First-principles data

LiY2PO6 (space group P21/c) by DFT (r2SCAN) → calculated E_gap 5.84 eV